Computed values

hydrolytic cleavage of the Ge–O bond in a Ge(OH)<sub>3</sub>-OSiH<sub>3</sub> cluster representing the oxide of SiGe in water, +6 explicit H2O, pure H2O, associative
functional: r2SCAN-D4/SMD//B3LYP-D4
remark: this method missed its lab check
Gibbs energy of the product complex relative to the separated reactants (25 °C): 11.1 kJ/mol

OH⁻-induced Si–Si cleavage of SiH<sub>2</sub>(SiH<sub>3</sub>)-SiH<sub>3</sub> in water (cluster model for Si), explicit solvation by 6 further H2O, 1 mol dm⁻³ etchant, by an associative mechanism
functional: ωB97M-V/SMD//B3LYP-D4
remark: this method missed its lab check
Gibbs energy of the product complex relative to the separated reactants (25 °C): -73.4 kJ/mol

Si–C bond cleavage by HF in the low-k organosilicate cluster model SiF<sub>3</sub>-CH<sub>3</sub> in aqueous solution, explicit solvation by 3 further H2O, 1 mol dm⁻³ etchant, by an associative mechanism
functional: ωB97M-V/C-PCM//B3LYP-D4
remark: this method missed its lab check
Gibbs energy of the product complex relative to the separated reactants (25 °C): -72.4 kJ/mol

In–As bond cleavage in InCl<sub>2</sub>(H<sub>2</sub>O)-AsH<sub>2</sub> (a cluster model of InAs) by H<sub>3</sub>PO<sub>4</sub> in aqueous solution, 3 additional explicit waters, etchant concentration 1 mol/L, via initial coordination of the entering group to the metal
functional: r2SCAN-D4/SMD//B3LYP-D4
remark: this method missed its lab check; includes the metal's uptake of water; the metal may hold too few waters
Gibbs energy of the product complex relative to the separated reactants (25 °C): 3.8 kJ/mol

the aqueous cleavage of the Si-N bond of SiF3-NHSiF3 (a cluster model of silicon nitride) by HF with H3O⁺, 3 further explicit waters, etchant at 1 mol/L, its parts already together, associative path
functional: ωB97M-V/C-PCM//B3LYP-D4
remark: this method missed its lab check; a structure keeps a stray imaginary mode
Gibbs energy of the product complex relative to the separated reactants (25 °C): -34.0 kJ/mol

HF<sub>2</sub>⁻-mediated Hf–O bond scission in the HfO<sub>2</sub> model cluster Hf(OH)<sub>3</sub>-OHf(OH)<sub>3</sub> in water, 3 additional explicit waters, etchant concentration 1 mol/L, via initial coordination of the entering group to the metal
functional: ωB97M-V/C-PCM//B3LYP-D4
remark: this method missed its lab check; includes the metal's uptake of water; the metal may hold too few waters; forms with a further bridge, which can be much lower, were left out
Gibbs energy of the product complex relative to the separated reactants (25 °C): -224.2 kJ/mol

the aqueous cleavage of the In-As bond of In(OH)2(H2O)-AsH2 (a cluster model of InAs) by water, 1 further explicit water, in pure water, hydrolysis
functional: LC-ωPBE-D3(BJ)/SMD//B3LYP-D4
remark: this method missed its lab check; a structure keeps a stray imaginary mode; includes the metal's uptake of water; the metal may hold too few waters
Gibbs energy of the product complex relative to the separated reactants (25 °C): 48.5 kJ/mol

aqueous cleavage of the Si-H bond of Si-H at a corner of a ten-atom cage cut from silicon and capped with H, as on a (111) face (a cluster model of silicon) by NH2O⁻, explicit solvation by 3 further H2O, 1 mol dm⁻³ etchant, by an associative mechanism
functional: ωB97M-V/SMD//B3LYP-D4
remark: this method missed its lab check
Gibbs energy of the product complex relative to the separated reactants (25 °C): 0.3 kJ/mol

gallium silicate model compound Si(OH)<sub>3</sub>-OGa(OH)<sub>2</sub>(H<sub>2</sub>O) undergoing Si–O cleavage by HF in aqueous medium, explicit solvation by 3 further H2O, 1 mol dm⁻³ etchant, by an associative mechanism
functional: ωB97M-V/SMD//B3LYP-D4
remark: this method missed its lab check; includes the metal's uptake of water; the metal may hold too few waters; forms with a further bridge, which can be much lower, were left out
Gibbs energy of the product complex relative to the separated reactants (25 °C): -11.4 kJ/mol

O–O-preserving pathway for Sn–N cleavage by H<sub>2</sub>O<sub>2</sub>(aq) in a SnF<sub>3</sub>-NHSn(OH)<sub>3</sub> cluster representing the oxidized surface of tin nitride, 3 additional explicit waters, etchant concentration 1 mol/L, via initial coordination of the entering group to the metal
functional: PBE0-D3(BJ)/SMD//B3LYP-D4
remark: this method missed its lab check; includes the metal's uptake of water; the metal may hold too few waters; forms with a further bridge, which can be much lower, were left out
Gibbs energy of the product complex relative to the separated reactants (25 °C): -162.8 kJ/mol

Si–O bond cleavage in Si(OH)<sub>3</sub>-OSi(OH)<sub>3</sub> (a cluster model of SiO<sub>2</sub>) by HF in aqueous solution, explicit solvation by 6 further H2O, 1 mol dm⁻³ etchant, by an associative mechanism
functional: PBE0-D3(BJ)/SMD//B3LYP-D4
remark: this method missed its lab check
Gibbs energy of the product complex relative to the separated reactants (25 °C): -6.3 kJ/mol

aqueous cleavage of the Ge-O bond of Ge(GeH3)3-OH (a cluster model of germanium) by F⁻, explicit solvation by 3 further H2O, 1 mol dm⁻³ etchant, by an associative mechanism
functional: ωB97M-V/SMD//B3LYP-D4
remark: this method missed its lab check
Gibbs energy of the product complex relative to the separated reactants (25 °C): 77.3 kJ/mol